First-principles data

Within r²SCAN, ScFe3Ge2 (P6/mmm) is found to have an interband ε2 (3 eV) of 12 and an interband ε2 (5 eV) of 9.7.
Ba3Cr2H12 (P-3m1) was studied in r²SCAN, where its net magnetic moment equals 0.00 μB/atom.
Within r²SCAN, Cu2TiAl (P63/mmc) is found to have a states at the Fermi level per eV per atom of its element (Cu 3d) of 0.092, a states at the Fermi level per eV per atom of its element (Ti 3d) of 0.99 and a states at the Fermi level per eV per atom of its element (Al 3p) of 0.26.
Sc3CrGa3Ge2 (P-62m) was studied in r²SCAN, where its mean Bader basin volume (Sc) equals 11.8 Å³, its mean Bader basin volume (Cr) equals 15.6 Å³, its mean Bader basin volume (Ga) equals 19.0 Å³ and its mean Bader basin volume (Ge) equals 24.7 Å³.